Relaxed structures from a DFT study of interstitial Cl near the interface of amorphous HfO2 on amorphous InGaZn4O7

They can include metastable forms and reference structures, such as a clean host or a free molecule. Learned potentials proposed many of the starting structures, and made any amorphous part.

A periodic cell (ClGa22Hf80In22O314Zn88, charge +2, net moment 1 μB), relaxed in HSE06:
527
Lattice="11 11 0 -11 11 0 0 0 26.5684" pbc="T T T"
O -6.563 8.598 0.072
Cl 7.328 8.485 0.22
O -0.025 7.107 0.539
O 3.023 6.494 0.579
O 2.972 17.493 0.63
O -0.056 18.139 0.582
In 1.464 2.56 0.804
O -4.177 8.981 0.858
O -1.244 9.489 0.882
In 1.491 13.53 0.871
Zn 0.198 10.778 1.044
Zn -3.151 17.226 1.024
Zn -3.627 7.118 1.084
Zn -10.861 10.866 1.088
O -1.282 20.617 1.155
O -4.822 5.581 1.311
Zn -8.122 8.415 1.325
O -9.107 10.022 1.277
Zn -5.049 12.732 1.312
Zn 6.117 13.025 1.253
O -4.829 16.304 1.303
O 1.336 4.514 1.415
Zn 3.025 8.413 1.364
In -2.971 10.507 1.534
O -5.846 10.946 1.453
O 1.361 15.497 1.499
O 1.875 9.912 1.584
O 5.476 10.215 1.598
In 7.931 10.519 1.645
O 4.954 11.4 1.783
Zn 4.466 5.983 1.924
Zn 4.422 17.062 1.929
O -0.163 1.661 2.026
O -0.088 12.584 2.026
Zn -7.674 11.096 2.088
Zn -0.793 7.908 2.175
O -3.128 12.405 2.278
Zn -0.836 18.974 2.261
Zn -5.427 9.199 2.431
O 7.759 12.434 2.371
O -8.413 12.87 2.43
Zn 3.057 11.027 2.532
O 2.616 12.896 2.554
O 5.437 14.246 2.607
O -2.486 18.02 2.633
O -2.131 4.126 2.72
Zn -4.102 4.457 2.742
Ga -1.662 13.346 2.738
O -5.564 13.987 2.655
O -2.119 15.096 2.669
Ga -1.721 2.373 2.812
O -2.547 7.244 2.774
O -6.754 7.883 2.792
Zn -4.121 15.178 2.777
O 4.149 7.692 2.867
Zn 1.483 5.158 3.17
Zn 1.514 16.225 3.24
O -3.95 9.974 3.548
O 3.495 5.319 3.569
Zn 5.456 8.769 3.644
O 7.048 9.88 3.647
O 3.502 16.503 3.632
Zn 0.971 1.873 3.692
O 0.14 6.5 3.675
In -7.271 14.151 3.721
In 3.765 14.282 3.733
O 0.15 17.515 3.714
Zn 0.967 12.947 3.776
O -0.736 9.175 3.93
O -7.029 10.636 3.961
O -0.719 20.154 4.047
In -1.947 5.722 4.139
O 4.087 10.415 4.134
In -1.964 16.689 4.135
O 1.703 3.532 4.41
Zn -2.798 8.673 4.383
Zn -5.225 11.268 4.369
Zn 5.835 11.357 4.429
O -1.061 1.872 4.534
O -0.997 12.891 4.496
O 1.773 14.595 4.468
Ga 3.738 18.187 4.487
Ga 3.499 6.911 4.642
O 2.182 8.35 4.628
O -3.927 15.868 4.623
O -3.91 4.917 4.661
Zn -0.851 10.949 4.712
O 2.239 19.375 4.653
Ga 0.393 7.958 4.787
Zn 8.344 8.903 4.816
Zn 10.244 10.961 4.802
Ga 0.462 18.918 4.85
O 1.345 11.301 5.106
O -9.7 11.351 5.11
O -6.036 13.107 5.118
O 5.021 13.094 5.051
Ga -8.224 10.087 5.177
Ga 2.74 9.983 5.289
O 5.119 7.585 5.422
Zn -4.673 14.383 5.546
Zn 6.37 14.401 5.531
O -2.696 7.224 5.666
O -5.916 7.445 5.682
O -2.761 18.198 5.687
Zn 1.045 4.697 5.868
O -0.952 4.983 5.87
O -0.998 15.949 5.871
Zn 1.003 15.676 5.957
Zn -4.507 17.192 6.025
Zn -1.431 3.085 6.12
Zn -4.467 6.183 6.122
O 8.906 10.398 6.141
O -2.069 10.472 6.127
Zn -1.44 14.049 6.117
O 2.466 6.075 6.168
O -4.954 10.885 6.352
O 6.034 10.855 6.384
O 2.248 17.04 6.462
O 0.124 7.932 6.604
O 0.033 18.912 6.622
Ga 1.202 1.402 6.664
Ga 1.215 12.332 6.674
O 7.776 13.426 6.746
O -3.233 13.45 6.75
Zn -5.622 9.034 6.768
Zn -6.337 12.264 6.812
Zn 4.698 12.325 6.803
O 0.472 3.042 6.924
Zn 5.315 8.978 6.875
O -7.589 9.691 6.875
O 0.459 13.964 6.936
O 5.346 15.526 6.916
O -5.604 15.645 6.9
O 3.308 9.45 6.972
Ga -3.305 11.542 6.951
Ga 7.692 11.524 6.98
In -1.54 6.593 7.332
Zn -0.819 9.58 7.36
O 2.885 12.084 7.41
In -1.56 17.554 7.352
Zn 3.697 5.287 7.529
O -8.164 12.216 7.467
Zn 3.678 16.281 7.512
Zn -0.74 20.569 7.46
Zn 1.995 7.69 7.598
O 0.078 0.359 7.692
O 0.157 11.274 7.735
Zn 1.822 18.49 7.746
O -3.381 5.562 7.985
O -3.319 16.521 8.062
O 6.266 8.31 8.414
O -4.672 8.362 8.371
In -4.401 14.704 8.443
Ga -8.327 10.473 8.474
Ga 2.676 10.464 8.547
O 5.263 13.026 8.528
O -5.75 13.079 8.505
In 6.567 14.692 8.46
Zn 0.632 3.918 8.724
O -0.318 5.606 8.734
O -1.636 8.413 8.732
Zn 0.663 14.896 8.735
O -0.257 16.612 8.732
O 3.467 6.889 8.771
O -3.32 11.289 8.758
O 7.699 11.254 8.771
O -1.618 19.4 8.783
O 1.409 20.127 8.785
O 2.599 4.178 8.918
O 1.469 9.104 8.912
O 2.626 15.134 8.942
O 3.468 17.911 8.925
Zn -7.691 13.377 9.215
Zn 3.345 13.359 9.249
Ga 0.25 0.944 9.443
Zn -6.374 8.371 9.487
Ga 0.259 11.936 9.46
In -4.251 6.483 9.631
O -6.808 10.273 9.614
Zn -5.269 11.591 9.632
In -4.24 17.5 9.639
Zn 4.565 8.308 9.695
O 4.204 10.249 9.662
Zn 5.75 11.541 9.668
O -0.3 2.614 9.816
In -3.331 9.378 9.806
O 2.062 11.815 9.847
O -0.308 13.605 9.816
In 7.721 9.352 9.851
O -8.963 11.758 9.851
O 5.374 15.91 10.045
O -5.647 15.956 10.056
In -0.129 8.956 10.267
In 3.305 5.564 10.445
O -0.898 10.899 10.38
O 10.115 10.909 10.387
Zn -2.747 12.377 10.443
Zn 8.288 12.374 10.435
O -3.643 14.149 10.422
O 7.393 14.141 10.407
In -0.044 19.977 10.359
Ga -0.72 5.943 10.469
In 3.322 16.503 10.486
Ga -0.692 16.947 10.467
O -2.561 6.127 10.885
O -4.944 8 10.871
O 6.237 8.065 10.931
O -2.534 17.138 10.886
O -6.942 13.125 11.039
O 0.579 18.138 11.037
O 0.483 7.174 11.076
O -4.114 11.011 11.097
O 6.954 11.016 11.12
O 4.112 13.098 11.065
Zn -5.442 14.384 11.367
Zn 5.602 14.358 11.385
O -2.09 8.894 11.477
In -7.671 10.99 11.541
O -1.991 19.887 11.521
Zn -2.544 4.279 11.641
O 3.745 7.346 11.576
In 3.338 11.023 11.573
Zn -2.555 15.291 11.633
O -0.529 4.577 11.708
O -0.556 15.576 11.712
Zn -0.228 2.64 11.776
Zn -0.225 13.647 11.776
O -9.402 9.794 11.926
O 1.579 9.92 11.971
O 2.418 4.717 12.148
Zn 2.023 8.058 12.101
O 2.31 15.606 12.094
O 3.73 17.889 12.12
Zn -1.564 10.639 12.244
Zn 2.075 18.945 12.183
Zn 9.427 10.656 12.261
O -1.913 12.615 12.29
O 9.097 12.631 12.312
Zn -8.248 13.705 12.401
Zn 2.766 13.692 12.429
Zn -2.71 18.408 12.538
Zn -2.684 7.407 12.552
Ga -5.825 7.951 12.597
Ga 5.175 8.031 12.596
O -6.293 9.733 12.587
O 4.756 9.832 12.636
Zn -4.631 10.783 12.947
O 1.04 1.847 12.961
Zn 6.421 10.832 12.969
O 1.022 12.883 12.993
Zn 0.572 5.495 13.081
Zn 0.571 16.441 13.088
O -5.852 15 13.195
O 5.158 15.025 13.178
O -4.435 7.038 13.426
O 6.522 7.015 13.406
O -7.256 11.934 13.445
O 3.699 12.003 13.476
O -2.799 4.123 13.559
O -2.805 15.104 13.557
Zn 3.5 16.143 13.627
O 1.456 7.166 13.712
Zn -9.942 10.855 13.7
Zn 1.039 10.902 13.712
Zn 3.492 4.972 13.8
O -4.451 12.612 13.8
O 6.565 12.648 13.806
O 1.384 18.12 13.783
O -1.413 6.668 13.863
O -0.802 9.981 13.878
Ga -2.727 13.276 13.858
Ga 8.294 13.3 13.889
O -1.468 17.669 13.894
O -0.784 20.986 13.89
Zn -4.495 5.1 13.974
Zn -4.492 16.085 13.957
Zn -0.233 8.139 14.307
O -3.836 9.594 14.292
O 7.193 9.576 14.27
Zn -0.262 19.121 14.334
O 2.934 3.144 14.425
O 2.966 14.246 14.438
O -0.059 4.283 14.622
O 4.501 8.15 14.622
Zn -6.919 10.246 14.606
Zn 4.067 10.303 14.604
O -6.476 8.198 14.728
Hf -6.187 13.2 14.692
Hf 4.817 13.267 14.682
O -0.065 15.283 14.656
O -8.808 9.715 14.89
O 2.197 9.75 14.907
Hf 1.092 2.667 14.99
Hf 1.147 13.712 14.998
O -1.705 12.523 15.183
O 9.351 12.553 15.193
Hf -1.713 5.267 15.337
Hf 2.572 7.723 15.39
Hf -2.257 10.317 15.383
Hf 8.753 10.319 15.379
Hf -1.721 16.266 15.353
Hf 2.575 18.713 15.427
O 3.045 5.75 15.497
Hf -4.486 7.846 15.537
Hf 6.517 7.836 15.5
O 3.115 16.769 15.451
O -3.723 5.9 15.613
O -10.016 11.83 15.594
O 0.97 11.875 15.608
O -3.736 16.889 15.607
O -6.231 11.666 16.022
O 4.774 11.702 16.005
O -5.929 14.766 16.038
O 5.12 14.782 16.048
O 0.638 7.919 16.115
O -2.523 8.341 16.112
O -2.528 19.34 16.107
O -2.795 3.765 16.227
O -2.814 14.764 16.229
O 0.642 18.939 16.165
O 7.541 11.476 16.519
O -0.739 9.985 16.621
O -3.461 11.449 16.561
O -0.748 20.987 16.626
O 1.785 3.287 16.806
O 1.837 14.31 16.829
O 5.849 9.107 16.948
Hf -9.689 10.262 16.873
Hf 1.311 10.281 16.862
O -5.601 6.565 17.021
O 5.378 6.571 16.978
O -5.126 9.091 17.024
O -1.182 6.013 17.124
Hf 3.399 15.617 17.11
Hf 3.335 4.606 17.168
O -8.105 8.758 17.195
O 2.891 8.751 17.167
Hf -2.262 13.061 17.205
Hf 8.735 13.072 17.225
O -1.196 17.023 17.154
Hf -4.437 15.689 17.338
Hf -4.394 4.725 17.375
Hf -0.888 8.018 17.457
Hf -0.906 19.035 17.466
Hf 5.852 11.069 17.641
Hf -5.157 11.049 17.675
O -0.746 14.486 18.027
O -0.766 3.497 18.081
Hf 4.468 7.922 18.144
O -9.062 11.678 18.092
O 1.94 11.689 18.091
Hf -6.528 7.913 18.192
O -0.852 1.017 18.291
O 2.965 6.215 18.34
O -0.855 12.018 18.295
O -3.765 13.842 18.307
O 7.247 13.867 18.325
O 2.99 17.211 18.309
Hf 0.888 2.276 18.518
Hf 0.905 13.292 18.523
O -6.133 15.243 18.491
O 4.892 15.26 18.5
O 0.357 9.354 18.631
O -3.354 16.808 18.745
O 0.302 20.401 18.665
O -3.309 5.82 18.752
O -2.231 8.648 18.915
O 4.735 9.873 18.93
O -2.282 19.665 18.889
O -6.294 9.864 18.972
O -3.521 11.25 19.018
O 7.501 11.281 18.98
O 2.309 3.783 19.184
Hf -1.437 5.103 19.189
O -5.929 12.461 19.201
O 5.096 12.48 19.194
O 2.32 14.785 19.22
Hf -1.471 16.04 19.17
O 0.264 6.801 19.31
O 0.355 17.883 19.353
Hf -1.644 10.589 19.563
Hf 9.36 10.59 19.571
O -5.362 7.416 19.83
O 5.58 7.358 19.78
Hf 1.825 5.657 20.081
Hf -6.835 14.187 20.071
Hf 4.184 14.222 20.082
Hf 1.876 16.679 20.051
Hf -3.368 18.564 20.16
Hf -3.332 7.665 20.278
Hf -3.802 12.947 20.287
Hf 7.197 12.976 20.282
O -2.369 3.626 20.401
Hf 1.069 8.769 20.375
O -2.36 14.599 20.356
Hf 1.043 19.735 20.378
O 0.607 1.964 20.521
Hf 4.359 10.957 20.528
O 0.608 12.993 20.531
O 2.715 7.537 20.643
O -8.622 10.269 20.649
O 2.404 10.292 20.592
Hf -6.668 10.945 20.565
O 2.769 18.565 20.604
O -0.065 4.644 20.741
O -0.074 15.646 20.717
O -2.02 12.103 20.833
O 8.962 12.11 20.835
O -1.956 17.396 20.812
O -2.014 6.385 20.936
O -0.123 10.335 21.042
O -5.107 14.393 21.049
O 5.894 14.382 21.117
O -0.146 21.31 21.074
O 3.537 4.94 21.185
O -7.69 12.64 21.179
O 3.327 12.654 21.161
O 3.569 15.98 21.184
O -2.637 9.507 21.285
O 8.373 9.469 21.291
O -4.858 11.505 21.415
O 6.175 11.486 21.394
Hf -1.003 2.719 21.563
Hf 4.665 7.333 21.633
Hf -1.019 13.71 21.598
Hf -6.304 7.387 21.662
O 4.788 9.382 21.772
Hf 1.578 11.721 21.838
O -6.285 9.433 21.908
Hf -9.452 11.7 21.864
O 6.743 7.829 22.041
O -4.277 7.979 22.138
O -0.035 7.96 22.051
O -0.095 18.956 22.096
O 1.396 5.903 22.316
O 1.386 16.941 22.284
Hf -0.782 16.853 22.375
Hf -0.779 5.869 22.457
Hf 6.712 9.918 22.517
O -5.243 5.886 22.627
O -3.146 13.489 22.626
O 5.614 5.839 22.714
Hf -4.379 10.034 22.69
O 7.843 13.496 22.701
Hf -1.097 9.85 22.844
O 1.683 3.164 22.906
Hf -4.47 15.017 22.893
Hf -1.057 20.825 22.907
O -0.213 1.104 22.967
O 1.568 9.73 23.002
O -0.164 12.162 22.967
O 1.707 14.258 22.995
Hf 6.532 15.072 22.957
Hf 2.909 4.589 23.114
O -9.569 9.721 23.092
Hf 2.924 15.693 23.12
O -2.837 16.454 23.141
O -0.718 3.912 23.204
O -0.751 14.96 23.235
O 3.562 7.386 23.338
O 3.539 18.261 23.336
O -2.721 5.469 23.426
Hf 1.542 7.695 23.446
Hf 1.503 18.682 23.484
O 8.264 10.803 23.595
O -2.7 10.873 23.566
O -6.415 14.417 23.566
O 4.601 14.524 23.623
O -2.131 8.247 23.77
O -8.678 11.932 23.81
O 2.41 11.974 23.759
O -2.252 19.184 23.861
Hf -3.916 17.941 23.981
Hf -3.863 7.08 24.067
O -5.263 11.584 24.213
O 5.698 11.694 24.22
O 5.999 8.896 24.265
Hf 0.504 2.451 24.483
O -0.017 6.71 24.483
O -4.906 8.889 24.466
Hf 0.487 13.512 24.522
O -0.036 17.696 24.485
Hf -3.227 12.529 24.619
Hf 7.755 12.507 24.573
O 2.484 5.691 24.789
O -0.225 9.681 24.756
Hf -6.96 12.836 24.799
Hf 4.022 12.95 24.844
Zn -1.871 4.143 24.902
O -3.875 14.563 24.871
O 2.447 16.678 24.853
O -0.301 20.565 24.882
Hf 1.824 10.442 24.966
O 7.169 14.571 24.958
Zn -1.897 15.331 25.01
O -1.493 2.089 25.138
Hf -9.196 10.409 25.096
O -1.489 13.182 25.148
O -5.381 6.139 25.221
O 5.646 6.157 25.288
O 2.147 8.432 25.273
O 2.161 19.39 25.277
Hf -7.082 7.154 25.426
Hf 3.935 7.173 25.402
O 2.378 2.916 25.525
Hf -1.129 8.088 25.639
O 2.37 13.904 25.608
Hf -1.219 18.945 25.648
O -0.007 4.112 25.726
Hf 5.544 10.221 25.715
O -7.329 10.987 25.717
O -2.503 17.192 25.731
O 3.684 11.062 25.769
O 0.03 15.112 25.798
O -2.785 6.983 25.891
Hf -5.418 10.182 26.01
O 0.782 0.915 26.058
O 0.829 11.875 26.056
Zn -5.158 15.335 26.168
Zn 5.914 15.47 26.221
Hf 1.12 5.664 26.345
O -3.731 11.442 26.312
O -5.955 13.566 26.343
O 7.113 11.445 26.404
O 5.057 13.715 26.371
Hf 1.111 16.661 26.429
O 4.49 8.675 26.555
